Calculated properties

At the HSE06 on r²SCAN geometries (VASP) level, interstitial Na at the double Shockley stacking fault (6,2) on (0001) in SiC in P63mc (4H polytype, Zhdanov numbers counted towards the Si face, charge +1, relative to its lowest site in the bulk on the polar fault's lower-energy side) (remark: not checked against measurements; uncertain by about 0.01 eV from the potential step across the fault) shows a defect site energy at a distance of 2.2 Å from the central plane of the fault in the anion-face direction (coordination: 4 C) of 1.449 eV and a defect site energy at a distance of 4.7 Å from the central plane of the fault in the anion-face direction (coordination: 4 C) of 1.398 eV.

According to PBEsol on rescaled r²SCAN geometries (VASP), Bi substituting for Si at an intrinsic stacking fault (ISF) on (111) in Si in Fd-3m (charge state +1, relative to its bulk site) (remark: not checked against measurements) has a relative energy of the site with local hexagonal stacking at a distance of 0.4 Å from the middle of the fault of -0.057 eV and a relative energy of the site with local hexagonal stacking at a distance of 2.8 Å from the middle of the fault of -0.054 eV.